First-principles data

AlCoCaSi2 [I-4m2] was studied in LDA (remark: doubtful: it includes the strain energy of another functional's geometry), where its formation enthalpy equals -0.5 eV per atom.
Ga2CdSe4 [P-42m] was studied in GGA-PBEsol, where its formation enthalpy equals -0.6 eV per atom.
Within HSE, YPdAlSi2 [I-4m2] (remark: doubtful: it includes the strain energy of another functional's geometry) is found to have a formation enthalpy of -0.8 eV per atom.
Within vdW-DF-cx, SiGe3C6 [Cm] (remark: doubtful: it includes the strain energy of another functional's geometry) is found to have a formation enthalpy of 0.8 eV per atom.
Within HSE, Pb5S2Te3 [C2/m] is found to have a formation enthalpy of -0.5 eV per atom.
Sc2IrPd [P4/mmm] was studied in rev-vdW-DF2, where its formation enthalpy equals -1.0 eV per atom.
Within r²SCAN, CaLi2GeSe2S2 [Fmm2] is found to have a formation enthalpy of -1.3 eV per atom.
LaSi2NbO8 [I-4m2] was studied in GGA-PBEsol, where its formation enthalpy equals -2.9 eV per atom.
Within rMS-RPBEl, CdNi2Ba [R-3m] is found to have a formation enthalpy of 0.0 eV per atom.
In4P2AsSb [P3m1] was studied in PET-OMat-S (machine-learned potential), where its formation enthalpy equals -0.2 eV per atom.
Li2ScBS4 [I-4] was studied in rSCAN (remark: doubtful: it includes the strain energy of another functional's geometry), where its formation enthalpy equals -1.3 eV per atom.
Within PET-MAD-S 1.6 (machine-learned potential), TiAg2Rb2Se4 [C222] is found to have a formation enthalpy of -1.1 eV per atom.
Within r²SCAN, AlVC2 [P3m1] is found to have a formation enthalpy of -0.1 eV per atom.
RhKCs2H6 [Fm-3m] was studied in HSE, where its formation enthalpy equals -0.4 eV per atom.
CoAlF6 [R-3] was studied in r²SCAN, where its formation enthalpy equals -3.0 eV per atom.
K3P [P63/mmc] was studied in LDA, where its formation enthalpy equals -0.3 eV per atom.